DFT results

the splitting of Sn(OH)2F-OSn(OH)3 (SnO2 model cluster) at the Sn–O bond by H2O2 (its O–O bond remaining unbroken) under aqueous conditions (3 further explicit waters, etchant at 1 mol/L, a path on which the metal first binds the new group) was studied in PBE0-D3(BJ)/SMD//B3LYP-D4 (remark: this method missed its lab check; the change with temperature is unreliable; the metal has fewer neighbors than in many solids, so may react far more easily than its film; the metal may hold too few waters; ωB97M-V's barriers on metals are below measured ones; forms with a further bridge, which can be much lower, were left out), where its log10(k_Eyring/s⁻¹) per bond at 80 °C with 1 mol/L etchant equals 6.2.

Mo_i in wurtzite gallium nitride (charge +1, spin 1/2, about C3v symmetry, nucleus: N with 4 Ga at 1.92 to 2.20 Å and 1 Mo at 2.25 Å, 2.25 Å from the atom with the most spin, mean of 3 alike) was studied in PBEsol on HSE06 geometries, where its ¹⁴N Fermi contact hyperfine constant equals 0.65 MHz, its dipolar hyperfine coupling T of ¹⁴N (A∥ = A_iso + 2T) equals 2.25 MHz, its C_Q(¹⁴N) equals 0.72 MHz and its integrated spin magnetization in the atom's Voronoi volume equals 0.051 electrons.

O interstitial in amorphous Ga-Zn-O (Ga:Zn = 1:2) (at a site where it rests at charge 0 as a peroxide ion, with O bonded to Zn at 1.97 Å, Zn at 2.04 Å, Zn at 2.20 Å, and O bonded to Zn at 2.01 Å, Ga at 2.20 Å, Zn at 2.50 Å) was studied in DFT-HSE06 (remark: a learned potential made the glass; not checked against measurements, and a related check on crystals missed; the RPA puts such levels lower in energy; one site in one model), where its (0/−2) level's depth below the conduction band minimum equals 1.10 eV.

Within DFT-r2SCAN, cobalt at the Σ9 (114)[1-10] symmetric tilt grain boundary in fcc iridium (one solute atom per 1.25 nm²) (remark: not checked against measurements; the parted cell's thin grains changed as it relaxed) is found to have a FS segregation energy with the solute in its most stable site on either fracture surface, substitutional site in bulk Ir as zero (negative = bound) of -0.59 eV.

the gas-phase dissociation Sn(NMe2)4⁺ → Sn(NMe2)3 + NMe2⁺ (rearranged) was studied in ωB97M-V//ωB97X-D3(BJ) (remark: not checked against measurements), where its fragmentation energy at 0 K equals 1.11 eV.

Cd_Ti in Ti2CN (#141) (an ordered alloy) was studied in optB86b-vdW on r2SCAN geometries (remark: not checked against measurements), where its Cd impurity formation energy, referenced to bulk Cd and bulk Ti equals 6.73 eV.

the third intermediate in breaking the W-O bond of the WO3 model cluster WO2(OH)-OWO2OH with HF2⁻ ions in water (4 further explicit waters, etchant at 1 mol/L, a path on which the metal first binds the new group; at this point: with the bond whole and a new group other than water on the metal) was studied in ωB97M-V/SMD//B3LYP-D4, where its W-O Wiberg bond order (bond to the leaving group) equals 0.24, its IAO atomic charge at the W centre equals 2.13 e and its charge of the departing O atom in the intrinsic atomic orbital basis equals -0.83 e.

Within r2SCAN+rVV10, an isolated Ni adatom on Au(111) under 3% biaxial tensile strain (remark: functionals disagree on its spin) is found to have a ΔE for adatom–surface atom exchange of -0.411 eV.

Within DFT-HSE06, the S_C-v_Si complex in 4H-silicon carbide (#186) (in its lowest form at each charge) (remark: the spin is unsure; its two charges lie on unlike sites or axes; not checked against measurements) is found to have a (0/-1) charge transition level above the VBM at -1.5% hydrostatic volume change of 1.861 eV, a (0/-1) charge transition level above the VBM at +1.5% hydrostatic volume change of 1.847 eV, a CTL (0/-1) referenced to the valence band edge, -2% in-plane biaxial strain on (001) of 1.699 eV, a CTL (0/-1) referenced to the valence band edge, +2% in-plane biaxial strain on (001) of 1.865 eV, an ε(0/-1) − E_VBM for the lowest-energy orientation under [100] uniaxial stress at -1% strain of 1.749 eV and an ε(0/-1) − E_VBM for the lowest-energy orientation under [100] uniaxial stress at +1% strain of 1.820 eV.

Re migration by the vacancy mechanism in Mo2C (Pbcn) (on Mo's site, paired with a vacancy of Mo, axes a < c < b) was studied in DFT-r2SCAN, where its net atomic charge of Re from Bader analysis, lowest-energy state equals 0.38 e, its magnetic moment of Re in the lowest-energy state equals 0 μ_B, its relaxation volume in the lowest-energy state equals -5.5 Å^3 and its shortest Re–C interatomic distance in the most stable configuration equals 2.05 Å.

Nb_Ga-doped α-Ga2O3 (R-3c) at 6.25% Ga-site occupancy (2.6×10^21 cm^-3) (periodic array of neutral dopants, at the undoped r2SCAN lattice, no spin-orbit coupling) was studied in HSE06 on r2SCAN geometries (remark: not checked against measurements), where its computed band centre of the majority-spin Nb d impurity band in the band gap above the VBM equals 4.22 eV, its computed minimum energy of the spin-majority Nb d level in the band gap, measured from the valence band maximum equals 4.18 eV, its computed highest energy of the majority-spin Nb d-like gap state above the top of the valence band equals 4.26 eV, its filling of the majority-spin Nb d level in the gap equals 100 % and its Nb-projected weight of the spin-majority Nb d gap state equals 80 %.

an isolated Nb adatom at the B-type step (triangular microfacet) on Rh(111) was studied in RPBE (remark: the same calculation in r2SCAN+rVV10 missed its lab check on metal adatoms; the adatom is metastable, as it's lower once it enters or rearranges the surface), where its adsorption energy at the step foot, relative to the free atom (negative = bound) equals -7.074 eV.

Within r2SCAN+rVV10, antipolar o-Hf0.5Zr0.5O2 (Pbca) with 12.5% of cation sites occupied by La and 6.25% by Mo (stress-free, one quasi-random Hf13Zr13La4Mo2O64 cell) is found to have an effective number of nearest neighbors of Mo of 5.5, an average bond length of Mo of 1.927 Å, an effective number of nearest neighbors of O of 3.1 and an average bond length of O of 2.130 Å.

Within DFT-r2SCAN, germanium at the coincidence-lattice interface of iridium (111) with the titanium-terminated (111) face of TiN (substituting on the most open Ir site, one solute atom per 1.02 nm², matched at 16:13 surface cells, rotated by 13.9°, TiN strained by 0.8% and 0.8%) (remark: not checked against measurements; an idealized interface, with no sites tried inside the TiN) is found to have an energy change on moving the solute from a substitutional site in bulk Ir to the segregation site of 0.06 eV.

Within HSE06//r2SCAN+rVV10, AlN(0001) (0.75 ML OH and 0.25 ML H2O filling the Al top sites) + 2.0 HCl adsorbed per nm² (1.00 nm² cell) (remark: a rebuilt layer, which a real surface needn't reach; the polar slab has an unscreened field; the starting surface has a lower form) is found to have a highest occupied energy level in the top half of the slab with respect to vacuum of -8.11 eV and a CBM of the slab's upper half vs. vacuum of -2.80 eV.

Within PBEsol ΔSCF on HSE06 geometries, an O atom (bonded to 1 Al at 1.81 Å and 2 Ga at 1.88 to 1.94 Å; 4.5 Å from the defect's centre; 0.1 Å into the amorphous Al2O3 from the interface) at an O vacancy (charge +2; 0.2 Å into the amorphous InGaZnO4 from the interface) in a stack of amorphous Al2O3/amorphous InGaZnO4 heterostructure (remark: atoms' shifts narrowly missed their lab check; one small model of the interface; includes a wider rearrangement of the stack; not converged with the cell's size) is found to have a ΔBE(O 1s) vs. the interior mean of defect-free amorphous Al2O3 of 0.56 eV and an O 1s initial-state shift with respect to the average binding energy in the interior of the amorphous Al2O3 without the defect of 1.16 eV.